{"compound": "amorphous In-Ga-Zn oxide (In:Ga:Zn = 1:4:1)", "system": "O atom (bonded to 2 Ga and 1 Zn; 3.07 Å from the defect) at an O vacancy holding one H (charge -1; as H on metal; the missing O was bonded to 3 Ga; nearest metals Ga at 1.8 Å, Ga at 2.2 Å, Ga at 2.4 Å, Ga at 2.8 Å and Zn at 3.2 Å)", "method": "r2SCAN meta-GGA", "remark": "such values missed their lab check; a learned potential made the glass; it may ionize in a larger cell; metals trap two of the electrons, and in HSE06 such forms are almost never as stable as charge +1", "electric quadrupole coupling constant C_Q of the O-17 nucleus [MHz]": 5.01, "EFG tensor asymmetry": 0.59}
{"compound": "amorphous InGaZnO4", "system": "O atom (bonded to 1 In, 1 Ga and 2 Zn; 3.01 Å from the defect) at an O vacancy holding one H (charge -1; as H on metal; the missing O was bonded to 3 In; nearest metals In at 1.9 Å, In at 2.0 Å, In at 2.2 Å, Zn at 3.0 Å and In at 3.1 Å)", "method": "r2SCAN meta-GGA", "remark": "such values missed their lab check; a learned potential made the glass; it may ionize in a larger cell; metals trap two of the electrons, and in HSE06 such forms are almost never as stable as charge +1", "electric quadrupole coupling constant C_Q of the O-17 nucleus [MHz]": -2.17, "EFG tensor asymmetry": 0.22}
{"compound": "amorphous In-Ga-Zn oxide (In:Ga:Zn = 2:1:1)", "system": "O atom (neighbours In at 2.09 Å (which has 5 O), In at 2.16 Å (6 O), Zn at 2.33 Å (5 O), In at 2.38 Å (6 O); 2.59 Å from the defect) at interstitial H (charge -1; as H on metal; nearest metals Ga at 1.6 Å, Zn at 2.4 Å, In at 2.7 Å, In at 3.3 Å and In at 3.3 Å)", "method": "HSE06 on r²SCAN geometries", "remark": "such values missed their lab check; a learned potential made the glass; usually not the lowest form at this charge", "electric quadrupole coupling constant C_Q of the O-17 nucleus [MHz]": 3.79, "EFG tensor asymmetry": 0.56}
{"compound": "amorphous In-Ga-Zn oxide (In:Ga:Zn = 2:1:2)", "system": "O atom (bonded to 2 Ga and 1 Zn; 3.62 Å from the defect) at interstitial H (charge -1; as a hydroxyl; nearest metals Zn at 2.3 Å, Ga at 2.5 Å, Ga at 2.5 Å, Zn at 2.6 Å and Zn at 2.8 Å)", "method": "LAK on r²SCAN geometries", "remark": "such values missed their lab check; a learned potential made the glass; metals trap two of the electrons, and in HSE06 such forms are almost never as stable as charge +1", "electric quadrupole coupling constant C_Q of the O-17 nucleus [MHz]": 5.13}
{"compound": "amorphous mixed oxide of indium, gallium and zinc in the atomic proportions 1:3:2", "system": "O atom (bonded to 1 In, 1 Ga and 2 Zn; 2.62 Å from the defect) at interstitial H (charge +1; as a hydroxyl; nearest metals Ga at 2.4 Å, Zn at 2.6 Å, In at 2.6 Å, Ga at 2.7 Å and Zn at 2.9 Å)", "method": "r2SCAN meta-GGA", "remark": "such values missed their lab check; a learned potential made the glass", "electric quadrupole coupling constant C_Q of the O-17 nucleus [MHz]": -2.63, "EFG tensor asymmetry": 0.79}
{"compound": "amorphous mixed oxide of indium, gallium and zinc in the atomic proportions 3:1:1", "system": "O atom (neighbours In at 2.10 Å (which has 5 O), In at 2.16 Å (4 O), In at 2.26 Å (6 O), In at 2.45 Å (6 O); 2.27 Å from the defect) at an O vacancy (charge +2; the missing O was bonded to 3 In; nearest metals In at 2.1 Å, In at 2.2 Å, In at 2.3 Å, In at 3.2 Å and In at 3.3 Å)", "method": "r2SCAN meta-GGA", "remark": "such values missed their lab check; a learned potential made the glass", "electric quadrupole coupling constant C_Q of the O-17 nucleus [MHz]": 2.89, "EFG tensor asymmetry": 0.43}
{"compound": "amorphous mixed oxide of indium, gallium and zinc in the atomic proportions 1:2:1", "system": "O atom (bonded to 1 In, 1 Ga and 2 Zn at 1.91 to 2.25 Å), sample 1, generated by quenching, no defect introduced", "method": "r²SCAN with semicore states", "remark": "such values missed their lab check; a learned potential made the glass", "electric quadrupole coupling constant C_Q of the O-17 nucleus [MHz]": 2.00}
{"compound": "amorphous In-Ga-Zn oxide (In:Ga:Zn = 2:2:1)", "system": "O atom (bonded to 1 In, 2 Ga and 1 Zn at 1.92 to 2.48 Å), defect-free, quenched sample 7", "method": "r²SCAN with semicore states", "remark": "such values missed their lab check; a learned potential made the glass", "electric quadrupole coupling constant C_Q of the O-17 nucleus [MHz]": -2.38}
{"compound": "amorphous In2O3", "system": "O atom (bonded to 4 In at 2.16 to 2.25 Å), sample 3, generated by quenching, no defect introduced", "method": "r2SCAN meta-GGA", "remark": "such values missed their lab check; a learned potential made the glass", "electric quadrupole coupling constant C_Q of the O-17 nucleus [MHz]": -2.54, "EFG tensor asymmetry": 0.60}
{"compound": "Ga-Zn-O in the amorphous phase (Ga:Zn at. ratio 1:2)", "system": "O atom (bonded to 1 Ga and 3 Zn at 1.88 to 2.07 Å), sample 2, generated by quenching, no defect introduced", "method": "HSE06 on r²SCAN geometries", "remark": "such values missed their lab check; a learned potential made the glass", "electric quadrupole coupling constant C_Q of the O-17 nucleus [MHz]": 3.45}
{"compound": "amorphous mixed oxide of indium, gallium and zinc in the atomic proportions 1:3:6", "system": "O atom (bonded to 1 In, 1 Ga and 2 Zn at 1.87 to 2.24 Å) (the lower in coupling of 2 such), sample 3, generated by quenching, no defect introduced", "method": "HSE06 on r²SCAN geometries", "remark": "such values missed their lab check; a learned potential made the glass", "electric quadrupole coupling constant C_Q of the O-17 nucleus [MHz]": -3.69}
{"compound": "amorphous In-Ga-Zn oxide (In:Ga:Zn = 4:2:3)", "system": "O atom (bonded to 2 In, 1 Ga and 1 Zn; 2.78 Å from the defect) at interstitial H (charge -1; as a hydroxyl; nearest metals Zn at 2.5 Å, In at 2.7 Å, In at 2.7 Å, In at 2.9 Å and Ga at 3.1 Å)", "method": "r2SCAN meta-GGA", "remark": "such values missed their lab check; a learned potential made the glass; it may ionize in a larger cell; metals trap two of the electrons, and in HSE06 such forms are almost never as stable as charge +1", "electric quadrupole coupling constant C_Q of the O-17 nucleus [MHz]": -3.05, "EFG tensor asymmetry": 0.66}
{"compound": "In-Zn-O in the amorphous phase (In:Zn at. ratio 1:5)", "system": "O atom (bonded to 1 In and 3 Zn; 3.76 Å from the defect) at interstitial H (charge +1; as a hydroxyl; nearest metals Zn at 2.5 Å, Zn at 2.5 Å, Zn at 2.5 Å, Zn at 2.6 Å and Zn at 2.7 Å)", "method": "HSE06 on r²SCAN geometries", "remark": "such values missed their lab check; a learned potential made the glass", "electric quadrupole coupling constant C_Q of the O-17 nucleus [MHz]": 2.26}
{"compound": "amorphous mixed oxide of indium, gallium and zinc in the atomic proportions 3:1:2", "system": "O atom (bonded to 2 Ga and 1 Zn at 1.80 to 1.98 Å), sample 1, generated by quenching, no defect introduced", "method": "HSE06 on r²SCAN geometries", "remark": "such values missed their lab check; a learned potential made the glass", "electric quadrupole coupling constant C_Q of the O-17 nucleus [MHz]": -5.18}
{"compound": "amorphous mixed oxide of indium, gallium and zinc in the atomic proportions 10:1:1", "system": "O atom (bonded to 3 In and 1 Zn; to 3 In without the defect; 2.49 Å from the defect) at an O vacancy holding one H (charge -1; as H on metal; the missing O was bonded to 3 In; nearest metals Ga at 1.6 Å, In at 2.1 Å, In at 2.1 Å, In at 2.2 Å and In at 3.9 Å)", "method": "LAK on r²SCAN geometries", "remark": "such values missed their lab check; a learned potential made the glass; it may ionize in a larger cell; metals trap two of the electrons, and in HSE06 such forms are almost never as stable as charge +1; the sign means little, as η is near 1", "electric quadrupole coupling constant C_Q of the O-17 nucleus [MHz]": 2.04}
{"compound": "amorphous Ga-Zn oxide (Ga:Zn = 5:1)", "system": "O atom (bonded to 4 Ga; 3.58 Å from the defect) at an O vacancy holding one H (charge -1; as H on metal; the missing O was bonded to 2 Ga and 1 Zn; nearest metals Ga at 1.2 Å, Ga at 1.8 Å, Zn at 2.5 Å, Ga at 3.3 Å and Ga at 3.3 Å)", "method": "r2SCAN meta-GGA", "remark": "such values missed their lab check; a learned potential made the glass; metals trap two of the electrons, and in HSE06 such forms are almost never as stable as charge +1; the sign means little, as η is near 1", "electric quadrupole coupling constant C_Q of the O-17 nucleus [MHz]": 1.35, "EFG tensor asymmetry": 0.91}
{"compound": "Ga-Zn-O in the amorphous phase (Ga:Zn at. ratio 2:1)", "system": "O atom (bonded to 1 Ga and 2 Zn; 3.00 Å from the defect) at an O vacancy holding two H (charge +2; as one H on metal and a hydroxyl; the missing O was bonded to 3 Ga; nearest metals Ga at 1.6 Å, Ga at 2.0 Å, Ga at 2.3 Å, Zn at 3.1 Å and Ga at 3.2 Å)", "method": "r2SCAN meta-GGA", "remark": "such values missed their lab check; a learned potential made the glass", "electric quadrupole coupling constant C_Q of the O-17 nucleus [MHz]": 5.60, "EFG tensor asymmetry": 0.47}
{"compound": "amorphous mixed oxide of indium, gallium and zinc in the atomic proportions 4:1:1", "system": "O atom (bonded to 2 In and 1 Ga; to 2 In, 1 Ga and 1 Zn without the defect; 2.47 Å from the defect) at an O vacancy holding two H (charge +2; as one H on metal and a hydroxyl; the missing O was bonded to 3 In and 1 Ga; nearest metals In at 2.2 Å, In at 2.2 Å, In at 2.3 Å, Ga at 2.4 Å and In at 3.1 Å)", "method": "HSE06 on r²SCAN geometries", "remark": "such values missed their lab check; a learned potential made the glass", "electric quadrupole coupling constant C_Q of the O-17 nucleus [MHz]": 5.06}
{"compound": "amorphous mixed oxide of indium, gallium and zinc in the atomic proportions 5:1:3", "system": "O atom (bonded to 2 In and 1 Ga; 3.94 Å from the defect) at interstitial H (charge -1; as H on metal; nearest metals Zn at 1.7 Å, Ga at 1.7 Å, Zn at 2.8 Å, Zn at 2.9 Å and Ga at 3.1 Å)", "method": "HSE06 on r²SCAN geometries", "remark": "such values missed their lab check; a learned potential made the glass; usually not the lowest form at this charge; includes a lasting rearrangement of the glass", "electric quadrupole coupling constant C_Q of the O-17 nucleus [MHz]": 6.16}
{"compound": "amorphous mixed oxide of indium, gallium and zinc in the atomic proportions 3:2:1", "system": "O atom (bonded to 2 Ga and 2 Zn at 1.83 to 2.16 Å), sample 1, generated by quenching, no defect introduced", "method": "LAK on r²SCAN geometries", "remark": "such values missed their lab check; a learned potential made the glass", "electric quadrupole coupling constant C_Q of the O-17 nucleus [MHz]": -2.91}
{"compound": "amorphous In-Ga oxide (In:Ga = 3:1)", "system": "O atom (bonded to 3 In and 1 Ga at 1.88 to 2.25 Å), defect-free, quenched sample 3", "method": "r²SCAN with semicore states", "remark": "such values missed their lab check; a learned potential made the glass", "electric quadrupole coupling constant C_Q of the O-17 nucleus [MHz]": 1.35}
{"compound": "amorphous Ga2O3", "system": "O atom (bonded to 3 Ga at 1.84 to 2.26 Å), sample 4, generated by quenching, no defect introduced", "method": "r2SCAN meta-GGA", "remark": "such values missed their lab check; a learned potential made the glass; the sign means little, as η is near 1", "electric quadrupole coupling constant C_Q of the O-17 nucleus [MHz]": -4.57, "EFG tensor asymmetry": 0.96}
{"compound": "In-Ga-O in the amorphous phase (In:Ga at. ratio 1:2)", "system": "O atom (bonded to 3 Ga at 1.91 to 1.93 Å), sample 2, generated by quenching, no defect introduced", "method": "r2SCAN meta-GGA", "remark": "such values missed their lab check; a learned potential made the glass", "electric quadrupole coupling constant C_Q of the O-17 nucleus [MHz]": 5.68, "EFG tensor asymmetry": 0.61}
{"compound": "amorphous Ga-Zn oxide (Ga:Zn = 1:5)", "system": "O atom (bonded to 4 Zn; 3.14 Å from the defect) at an O vacancy holding one H (charge -1; as H on metal; the missing O was bonded to 4 Zn; nearest metals Zn at 1.8 Å, Zn at 1.8 Å, Zn at 2.2 Å, Zn at 2.7 Å and Zn at 3.3 Å)", "method": "LAK on r²SCAN geometries", "remark": "such values missed their lab check; a learned potential made the glass; metals trap two of the electrons, and in HSE06 such forms are almost never as stable as charge +1", "electric quadrupole coupling constant C_Q of the O-17 nucleus [MHz]": -3.26}